isolated Cr⁰–Se⁰ atom pair, lowest electronic state found, relative to the separate atoms / scalar-relativistic r²SCAN (remark: not checked against measurements) / interaction energy at a separation of 1.2 Å: 43.63 eV / interaction energy at a separation of 1.3 Å: 27.60 eV / interaction energy at a separation of 1.4 Å: 16.72 eV / interaction energy at a separation of 1.5 Å: 9.468 eV / interaction energy at a separation of 1.6 Å: 4.658 eV / interaction energy at a separation of 1.8 Å: -0.500 eV
isolated V⁰–Cu⁰ atom pair, lowest electronic state found, relative to the separate atoms / scalar-relativistic r²SCAN (remark: not checked against measurements; r2SCAN's free V atom has a configuration that isn't the lowest in CCSD(T)) / interaction energy at a separation of 0.8 Å: 192.6 eV / interaction energy at a separation of 0.9 Å: 117.5 eV / interaction energy at a separation of 1 Å: 71.95 eV / interaction energy at a separation of 1.1 Å: 43.84 eV / interaction energy at a separation of 1.2 Å: 26.61 eV / interaction energy at a separation of 1.3 Å: 16.11 eV
isolated Li⁰–S⁰ atom pair, lowest electronic state found, relative to the separate atoms / scalar-relativistic CCSD(T) (remark: not checked against measurements) / interaction energy at a separation of 0.7 Å: 55.98 eV / interaction energy at a separation of 0.8 Å: 36.26 eV / interaction energy at a separation of 0.9 Å: 24.80 eV / interaction energy at a separation of 1 Å: 17.23 eV / interaction energy at a separation of 1.1 Å: 11.55 eV / interaction energy at a separation of 1.2 Å: 7.231 eV
isolated O⁰–Se⁰ atom pair, lowest electronic state found, relative to the separate atoms / scalar-relativistic LDA (remark: not checked against measurements) / interaction energy at a separation of 1 Å: 32.03 eV / interaction energy at a separation of 1.1 Å: 14.45 eV / interaction energy at a separation of 1.2 Å: 4.321 eV / interaction energy at a separation of 1.3 Å: -1.344 eV / interaction energy at a separation of 1.4 Å: -4.357 eV / interaction energy at a separation of 1.5 Å: -5.798 eV
isolated Kr⁰–Ba⁰ atom pair, lowest electronic state found, relative to the separate atoms / scalar-relativistic PBE0 (remark: not checked against measurements) / interaction energy at a separation of 3.75 Å: 0.094 eV / interaction energy at a separation of 4 Å: 0.055 eV
an isolated pair of neutral N and Y atoms, lowest electronic state found, relative to the separate atoms / scalar-relativistic LDA (remark: not checked against measurements) / interaction energy at a separation of 1 Å: 35.54 eV / interaction energy at a separation of 1.1 Å: 18.18 eV / interaction energy at a separation of 1.2 Å: 7.949 eV / interaction energy at a separation of 1.3 Å: 1.830 eV / interaction energy at a separation of 1.4 Å: -1.858 eV / interaction energy at a separation of 1.5 Å: -4.031 eV
an isolated pair of neutral P and I atoms, lowest electronic state found, relative to the separate atoms / scalar-relativistic ωB97M-V (remark: not checked against measurements) / interaction energy at a separation of 2 Å: -0.838 eV / interaction energy at a separation of 2.2 Å: -2.182 eV
an isolated pair of neutral O and Ge atoms, lowest electronic state found, relative to the separate atoms / scalar-relativistic ωB97M-V (remark: not checked against measurements) / interaction energy at a separation of 0.45 Å: 701.0 eV / interaction energy at a separation of 0.5 Å: 509.5 eV / interaction energy at a separation of 0.6 Å: 285.7 eV / interaction energy at a separation of 0.7 Å: 170.1 eV / interaction energy at a separation of 0.8 Å: 103.0 eV / interaction energy at a separation of 0.9 Å: 58.95 eV